bare Pt(111), C atom (in C5H5Ru; bonded to H, 2 C and Ru; one of 5 alike) of the adsorbed product of the step RuCp2 → Ru(C5H5)* + C5H5*, coverage 0.94 per nm²
functional: PBEsol ΔSCF on r2SCAN+rVV10 geometries
remark: its lab check passed, but had no case like this; the program warned about the relaxation's electronic state; the product may have lower forms
core-level C 1s binding energy (from the Fermi level, calibrated to one measured line): 284.49 eV

V_N defect in the interface region of Si₂N₂O on Si(001), 3.2 Å into the amorphous Si₂N₂O from interface 2, site bonded to 3 Si, EF at the VBM of Si, vs. N₂ molecules
functional: r2SCAN
remark: one site in one model; not checked against measurements
formation energy (charge +1): 3.30 eV
formation energy (charge 0): 4.10 eV
formation energy (charge -1): 4.71 eV

a-SiO₂ (4.1 OH/nm²), reaction O-[C5H13O2Si]* + Hf(OtBu)4 → O-Hf(OtBu)3* + [C5H13O2Si]OtBu (Hf(OtBu)4 = tetrakis(tert-butoxo)hafnium) at a full inhibitor layer of trimethoxy(propyl)silane (bound by Si(nPr)(OMe)3 + H* → SiC5H13O2* + CH4O; 2.8 per nm²), surface cell area 1.45 nm², p = 10 Pa
functional: transition-state theory on HSE06-D3(BJ)//r2SCAN+rVV10
remark: not checked against measurements; from a constrained structure, not a true saddle; one patch of a glass that a learned potential made; the slab has a lower form; with estimated vibrations
log10 of the rate constant of the reaction from the adsorbed state in s⁻¹ (250 °C): -46.7

amorphous 3:1:2 indium-gallium-zinc oxide, Ga atom (bonded to 5 O; 2.38 Å from the defect) at interstitial H (charge -1; as a hydroxyl; nearest metals Zn at 2.3 Å, Ga at 2.4 Å, Zn at 2.7 Å, In at 2.8 Å and Ga at 2.8 Å)
functional: HSE06 on r2SCAN geometries
remark: such values missed their lab check; a learned potential made the glass; it may ionize in a larger cell; metals trap two of the electrons, and in HSE06 such forms are almost never as stable as charge +1; includes a lasting rearrangement of the glass
quadrupole coupling C_Q of ⁷¹Ga: -20.2 MHz

Re_Mo-V_Se defect pair in a free-standing 2H-MoSe₂ monolayer
functional: r2SCAN+rVV10 + SOC
remark: such values missed their lab check
transition level above valence band (+1/0): 0.26 eV
transition level below conduction band (+1/0): 1.20 eV
transition level relative to the vacuum level (+1/0): -5.22 eV
transition level above valence band (0/-1): 1.27 eV
transition level below conduction band (0/-1): 0.19 eV
transition level relative to the vacuum level (0/-1): -4.21 eV

H-loss channel forming SnCl₃⁻ in DEA to gaseous SnHCl₃
functional: B2GP-PLYP-D3(BJ)//ωB97X-D3(BJ)
remark: not checked against measurements
thermochemical threshold energy at 0 K: -1.29 eV

amorphous 1:3:2 indium-gallium-zinc oxide, O atom (bonded to 2 In and 1 Ga; 3.45 Å from the defect) at an O vacancy holding two H (charge +2; as one H on metal and a hydroxyl; the missing O was bonded to 2 In, 1 Ga and 1 Zn; nearest metals Ga at 1.7 Å, In at 2.2 Å, Zn at 2.6 Å, In at 2.7 Å and Ga at 3.7 Å)
functional: r2SCAN
remark: not checked against measurements; a learned potential made the glass; without the cell's charged background, about 0.2 eV higher per unit of positive charge; with the core hole its sign may differ
initial-state O 1s binding-energy shift (relative to its element's mean in the defect-free film): 0.02 eV
initial-state O 1s binding-energy shift (relative to the same atom without the defect): 0.04 eV

P42/nmc-phase HfO₂ with 3.12% O-site vacancies left uncompensated, epitaxially constrained to the polar phase's +2% biaxially strained (111) plane, in its own most stable orientation, Hf₃₂O₆₂ cell
functional: LDA
remark: not checked against measurements; the tetragonal cell is distorted, and is tetragonal only on average
shortest edge of the pseudocubic cell: 5.013 Å
middle edge of the pseudocubic cell: 5.038 Å
longest edge of the pseudocubic cell: 5.143 Å

interstitial O in a non-crystalline In-Ga-Zn mixed oxide (In:Ga:Zn = 1:1:4 by moles of metal), at a site where it rests at charge 0 as a peroxide ion, with O bonded to Zn at 1.94 Å, Zn at 1.94 Å, In at 2.54 Å, and O bonded to In at 2.12 Å, Zn at 2.21 Å, Fermi level at the conduction band minimum, against ½O2
functional: HSE06 (relaxed in HSE06)
remark: a learned potential made the glass; not checked against measurements, and a related check on crystals missed; one site in one model; a lower form of another sort isn't counted
formation energy (charge -1): 0.34 eV

HCl-adsorbed aminated monoclinic HfO₂(001) (5.7 HCl/nm² on a surface with 3.8 bridging NH₂/nm² and 3.8 bridging OH/nm²), 1.05 nm^2 surface supercell
functional: r2SCAN+rVV10
remark: a rebuilt layer, which a real surface needn't reach; the starting surface has a lower form
mean Bader charge before the modification (surface Hf bonded to 1 Cl of the added atoms): 2.68 e
mean Bader charge after the modification (surface Hf bonded to 1 Cl of the added atoms): 2.69 e
mean length of the intact back bonds to N, O before the modification (surface Hf bonded to 1 Cl of the added atoms): 2.134 Å
mean length of the intact back bonds to N, O after the modification (surface Hf bonded to 1 Cl of the added atoms): 2.133 Å

the reaction cyclo[C(C(C)(CH2))CCHC(CH2)CHCH]* + O* → cyclo[C(C(C)(CH2))CCC(CH2)CHCH]* + OH* on Ru(10-15)
functional: harmonic transition-state theory on RPBE//rev-vdW-DF2
log10 of the backward rate constant in s⁻¹ (300 °C, per site at unit coverages): 1.0

diamond cubic Si, Hᵢ–Oᵢ pair, total spin moment of 0 μB in the +1 charge state and 1 μB in the 0 charge state
functional: r2SCAN
remark: one charge is never the lowest (negative U); such values missed their lab check
relaxation energy (charge +1, from the geometry of charge 0): 0.06 eV
Huang Rhys factor (charge +1, from the geometry of charge 0): 1.9
effective phonon energy (charge +1, along the +1/0 configuration coordinate): 29 meV
relaxation energy (charge 0, from the geometry of charge +1): 0.04 eV
Huang Rhys factor (charge 0, from the geometry of charge +1): 1.7
effective phonon energy (charge 0, along the +1/0 configuration coordinate): 23 meV

Rh adatom (single) on Rh(111), top layer Rh_3Pt in composition
functional: transition-state theory on PBEsol
remark: not checked against measurements; functionals disagree on its spin; the added element's arrangement is assumed
rate per path of hopping in the easiest direction (25 °C): 3.4e+08 s⁻¹
rate per path of hopping in the easiest direction (100 °C): 2e+09 s⁻¹
rate per path of hopping in the easiest direction (250 °C): 1.4e+10 s⁻¹
rate per path of hopping in the easiest direction (400 °C): 4.2e+10 s⁻¹

one Nb atom on a substrate-free 1H-TaS₂ single layer with an isolated S vacancy in the upper atomic plane of S
functional: RPBE on rev-vdW-DF2 geometries
remark: not checked against measurements; from below, a trap on the path costs more to leave
barrier to pass through the sheet from where it lands (from above): 2.26 eV
barrier to pass through the sheet from where it lands (from below): 2.08 eV

scandium at a Σ5 coincidence-site-lattice symmetric tilt boundary in fcc Cu, (310) plane and [001] tilt axis, on Cu sites, solute coverage 2.47 atoms/nm²
functional: r2SCAN + Landauer transport
remark: this method missed its lab check on pure metals' clean boundaries; may not be converged
specific resistance added to the clean boundary's: 0.149 fΩ m²
specific resistance: 0.302 fΩ m²
mean electron reflection probability: 25.7 %
Landauer conductance per area: 0.8507 ×10¹⁵ S/m²

N on O's site in amorphous In-Zn oxide (In:Zn = 2:1), charge 0, with N bonded to In at 2.12 Å, In at 2.20 Å, In at 2.22 Å, In at 2.64 Å
functional: r2SCAN
remark: a learned potential made the glass
Bader charge of that N: -1.17 e

triclinic ordered Hf₀.₅Zr₀.₅O₂ in #2, Ti_{Zr} defect, ordered alloy
functional: HSE06
remark: less sure for a partly filled d or f shell; the host's gap may be too narrow; this method missed its lab check
transition level above valence band (0/-1): 3.75 eV
transition level below conduction band (0/-1): 1.70 eV

Si–O bond cleavage in Si(OH)₂F-OSi(OH)₃ (SiO₂ cluster model) by HF with acetic acid in aqueous solution, 3 additional explicit water molecules, 1 M preassociated etchant, alternative associative pathway, not the lowest path found
functional: ωB97M-V/SMD//B3LYP-D4
remark: this method missed its lab check
Gibbs energy barrier at 25 °C (largest rise from the reactants or any minimum reached first): 46.8 kJ/mol

bare GaN(10-10), O atom (bonded to H and C, and to Ga of the surface; donating an H bond to N) of intact adsorbed EtOH, coverage 1.01 per nm²
functional: r2SCAN ΔSCF on r2SCAN+rVV10 geometries
remark: not checked against measurements; at best metastable, as a reacted form is lower
core-level O 1s binding-energy shift (relative to O bonded to H and C in gaseous EtOH): -1.41 eV
initial-state part of the O 1s shift (relative to O bonded to H and C in gaseous EtOH): 1.30 eV
final-state (screening) part of the O 1s shift (relative to O bonded to H and C in gaseous EtOH): -2.71 eV

O₂(ads) on Mo₃Si(110) with Si termination
functional: r2SCAN+rVV10//rev-vdW-DF2
remark: the same calculation in rev-vdW-DF2 missed its lab check on binding energies
harmonic free energy of adsorption at 10 Pa (200 °C): -1.14 eV
harmonic free energy of adsorption at 10 Pa (300 °C): -0.90 eV
harmonic free energy of adsorption at 10 Pa (400 °C): -0.66 eV

wz-ZnO with a cation-site Mg concentration of 66.7%, biaxially strained (+1%) (0001) film, single Mg₃₂Zn₁₆O₄₈ SQS, coherent polarization reversal through the layered hexagonal phase
functional: LDA
remark: not checked against measurements
switching barrier: 78.7 meV per formula unit
energy of the reversed state relative to the start, with the dopants left in place: -0.3 meV per formula unit

C on B's site beside C on N's site in free-standing monolayer h-BN
functional: dielectric-dependent range-separated hybrid r2SCAN
remark: the conduction band edge is a weakly bound state; such values missed their lab check
transition level below conduction band (+1/0): 6.56 eV
transition level below conduction band (0/-1): 0.46 eV

the gas-phase reaction Ru(chd)(CO)2 + HOSiH2OSiH2OH → RuH(OSiH2OSiH2OH)(chd)(CO)2, second reactant: a molecular model of a pair of neighbouring silanols; surface modeled: silica; chd: 1,3-cyclohexadiene
functional: transition-state theory with Eckart tunneling on ωB97M-V//ωB97X-D3(BJ)
remark: not checked against measurements; a proton relay through the neighboring OH wasn't searched, and can be far lower
log10 of the reaction probability per collision (100 °C, high-pressure limit): -15.6
log10 of the reaction probability per collision (200 °C, high-pressure limit): -13.9
log10 of the reaction probability per collision (300 °C, high-pressure limit): -12.8
log10 of the reaction probability per collision (400 °C, high-pressure limit): -12.0

O/TiN(111) (1 ML in bulk-continuation N sites, 1/3 of the O present as OH), N atom (in C6H20N3Sn, which has no bond to the surface; bonded to H, 2 C and Sn; donating an H bond to O; one of 2 alike) of reacted Sn(NMe2)4 (split into C6H20N3Sn (with H2 from the slab, with no bond to the surface) and C2H7N (with H from the slab, with no bond to the surface)), at a coverage of 1.08/nm²
functional: r2SCAN ΔSCF on r2SCAN+rVV10 geometries
remark: its lab check passed, but had no case like this; an idealized termination; other products may be lower; the hole is probably overscreened in this small cell
core-level N 1s binding energy (from the Fermi level, calibrated to one measured line): 400.39 eV
core-level N 1s binding-energy shift (relative to the substrate's own line): 3.17 eV
final-state (screening) part of the N 1s shift (relative to the substrate's own line): 2.25 eV

ring cleavage of surface-bound cyclo[C(CHC)CHCHCHCH] to give the open-chain species CHCHC(CHC)CHCH* on Co(0001)
functional: RPBE//rev-vdW-DF2
activation barrier from the adsorbed reactant: 1.00 eV

transfer of the cyclopentadienyl ring from adsorbed CpAl(CH3CH(CH2)CH3)2 to the Al/Ir-terminated IrAl(110) surface to leave adsorbed Al(CH3CH(CH2)CH3)2
functional: rev-vdW-DF2
Al-C distance in the transition state (breaking bond): 3.07 Å
magnitude of the transition state's imaginary frequency (rigid slab): 93 cm-1
net Bader charge on the adsorbate in the transition state: 0.08 e
zero-point correction to the forward barrier: -0.10 eV

tetragonal BaZn₂Sn₂ in #129, r2SCAN-relaxed structure
functional: PBEsol + Boltzmann transport with a constant mean free path
remark: the same calculation in r2SCAN missed its lab check; may not be converged; so anisotropic that a polycrystal's value can lie far from the mean
apparent carrier density from the size of the mean Hall coefficient at 295 K: 0.862 ×10²² cm⁻³
Hall mobility at 295 K per nm of mean free path: 3.19 cm²/(V s)

amorphous SiCN:H with a hydrogen content of 21 at.% (simulation cell Si₄₆N₃₂C₂₆H₂₈), one CO molecule, transition state of the bottleneck hop in one glass model, through a ring of 11 Si, 7 C and 4 N, centred 1.87 Å from the closest atom of the undistorted host, tightest contact 2.07 Å from guest O to host H
functional: r2SCAN+rVV10
remark: the glass is a bond-switching model; for the intact gas, which may also react with the glass
harmonic wavenumber of the guest with the glass held still (highest mode): 2130 cm-1
harmonic wavenumber of the guest with the glass held still (2nd highest mode): 290 cm-1
harmonic wavenumber of the guest with the glass held still (3rd highest mode): 190 cm-1
harmonic wavenumber of the guest with the glass held still (4th highest mode): 170 cm-1
harmonic wavenumber of the guest with the glass held still (5th highest mode): 80 cm-1

the aqueous conversion of [Al(C2H5O7P2)(H2O)4] (octahedral, singlet, ligand bound by 2 phosphoryl O, protonated at alcohol O and phosphoryl O) to [Al(C2H6O7P2)(OH)(H2O)4] (octahedral, singlet, ligand bound by 1 phosphoryl O, protonated at alcohol O and phosphoryl O ×2), balanced by liquid water; ligand, in any protonation state: 1-hydroxyethane-1,1-diphosphonate
functional: ωB97M-V/SMD//B3LYP-D4 with 12 explicit outer waters and a learned potential's vibrations
remark: not checked against measurements; unsure by about 10 kJ/mol
standard Gibbs energy change at 25 °C: 34.0 kJ/mol

Mo(CH₃NCH₂)(N(CH₃)₂) adsorbate on Mo(110)
functional: rev-vdW-DF2
longest C-N bond length within the adsorbate: 1.48 Å

gas-phase dissociation HfEtCl2⁻ → HfCl2 + C2H5⁻
functional: ωB97M-V//ωB97X-D3(BJ)
remark: not checked against measurements
dissociation energy at 0 K: 4.07 eV

β-Si3N4(0001) with 6.0 NH2 and 6.0 NH per nm², reaction N-GaEt2* + NH3 → N-GaEt(NH2)* + C2H6 (co-reactant's ligand exchange; following N-H* + GaEt3 → N-GaEt2* + C2H6; the grafted Ga is bonded to one N and one NH2 of the surface), 1.50 nm² cell
functional: transition-state theory on rev-vdW-DF2//r2SCAN+rVV10
remark: r2SCAN+rVV10 missed its lab check on barriers
log10 of the rate constant of crossing the barrier in s⁻¹ (from the adsorbed state, 300 °C): 1.2
log10 of the rate constant of crossing the barrier in s⁻¹ (from the adsorbed state, 400 °C): 3.0